Simulation summary

- an O vacancy with added N near the interface of amorphous SiO2 on amorphous InGaZnO4 (model 2), 1.7 Å into the amorphous SiO2 from interface 1: HISS (remark: one site in one model; one charge is only metastable; includes a wider rearrangement of the stack; the same calculation in HSE06 missed its lab check) defect level (+3/+2) above E_V of a-InGaZnO₄ -0.04 eV
- polar orthorhombic (Pca21) ZrO2 with Ti on 12.5% of the cation sites, (001) film at -2% biaxial strain, one quasi-random Zr28Ti4O64 cell: r²SCAN+rVV10 mass density ρ 6.039 g/cc, effective frequency of the polar lattice vibrations 308 1/cm
- Sn on In's site with added H near the interface of amorphous HfO2 on amorphous In3GaZn2O8, 6.6 Å into the amorphous In3GaZn2O8 from interface 1: HSE06 (remark: one site in one model; not checked against measurements) binding energy E_b referenced to an isolated H atom, positive for a bound state, for the Fermi level at the valence band maximum of amorphous In₃GaZn₂O₈ 5.12 eV, dissociation energy for release of a free H atom, E_F at midgap of a-In₃GaZn₂O₈ 3.98 eV, binding energy E_b referenced to an isolated H atom, positive for a bound state, for the Fermi level at the conduction band minimum of amorphous In₃GaZn₂O₈ 2.85 eV
- amorphous In-Ga-Zn oxide (In:Ga:Zn = 2:1:2), Ga atom (bonded to 4 O; 2.56 Å from the defect) at an O vacancy holding two H (charge +2; as one H on metal and a hydroxyl; the missing O was bonded to 3 In and 1 Ga; nearest metals Ga at 1.8 Å, In at 2.3 Å, In at 2.5 Å, In at 2.5 Å and Ga at 3.6 Å): r2SCAN (remark: not checked against measurements; a learned potential made the glass; without the cell's charged background, about 0.2 eV higher per unit of positive charge; with the core hole its sign may differ) initial-state Ga 1s binding energy relative to the average for gallium in the defect-free film 0.19 eV, ΔE_B(Ga 1s, initial state) with respect to the same site in the defect-free cell 0.33 eV
- gas-phase dissociation SeH(OtBu) → Se(OtBu) + H: B2GP-PLYP-D3(BJ)//ωB97X-D3(BJ) (remark: not checked against measurements) bond dissociation energy at 0 K 2.82 eV
- bare W(110) vs. a-SiO₂ (4.1 OH/nm²), initial uptake of tetrakis(dimethylamido)zirconium after the inhibitor acetic acid (100 Pa; a layer with a one-molecule gap in each cell wherever it stays), precursor at 10 Pa: transition-state theory on optB88-vdW//r²SCAN+rVV10 (no better than guessing on published processes) (remark: r2SCAN+rVV10 missed its lab check on sticking probabilities; first steps on ideal surfaces, not a film's selectivity; one patch of a glass that a learned potential made; the slab has a lower form; this approach missed its lab check on selectivity; uptake on SiO2 is rough; uptake on W(110) is rough) decadic logarithm of the uptake rate ratio r(W(110))/r(SiO₂) at 150 °C -26.1
- gas-phase reaction HfMeCl3 → HfMeCl2 + Cl: a collision-limit estimate on PBE0-D3(BJ) (remark: not checked against measurements) log10 of an upper bound on the high-pressure rate constant in s⁻¹ at 200 °C -39.3, log10 of an upper bound on the high-pressure rate constant in s⁻¹ at 300 °C -29.4, log10 of an upper bound on the high-pressure rate constant in s⁻¹ at 400 °C -22.4
- corundum-type gallium(III) oxide, C substitutional on O (C_O), charge +4, C relaxed off the site, like an interstitial beside a vacancy, no free-carrier scattering, 1e20 defects/cm³, 300 K, relaxation-time approximation: HSE06 (partly with r²SCAN force constants) + T-matrix and Boltzmann transport (remark: the same calculation in r2SCAN missed its lab check on dopants that give free carriers; the defect's scattering is probably a little low) phonon frequency at 50% cumulative lattice thermal conductivity 2.2 THz, mean free path below which phonons carry 50% of the heat 36 nm
- the gas-phase ion-pair formation e⁻ + SiMe(SiH3) → SiMe⁺ + SiH3⁻ + e⁻: B2GP-PLYP-D3(BJ)//ωB97X-D3(BJ) (remark: not checked against measurements) thermochemical threshold at 0 K 8.24 eV
- 2H-WSe₂ (P63/mmc) doped on the Se site to As/(As + Se) = 6.25% (2.0×10²¹ cm⁻³), bulk layered crystal, periodic array of neutral dopants, at the undoped r2SCAN+rVV10 lattice, no spin-orbit coupling: LAK on r²SCAN+rVV10 geometries (remark: not checked against measurements) valence band maximum minus Fermi energy for the pristine crystal with an equal number of holes in the rigid-band picture 0.466 eV, DOS at the Fermi level in the rigid-band approximation (undoped host, same hole density) 1.1e+22 per eV per cm³
- gas-phase ion-pair formation e⁻ + CrO2HEt → Cr(O)HEt⁺ (rearranged) + O⁻ + e⁻: r²SCAN-D4//ωB97X-D3(BJ) (remark: not checked against measurements; the double hybrid and the other functionals disagree) thermochemical threshold at 0 K 10.95 eV
- diamond cubic Si (space group Fd-3m), Sb on Si's site next to interstitial H, in its lowest form at each charge: HSE06 (remark: the pair may not be bound) (0/2+) transition level above the valence band 0.04 eV, dε(+2/0)/dP, referenced to the VBM -24 meV/GPa, d(E_C − E_T)/dp, +2/0 level 7 meV/GPa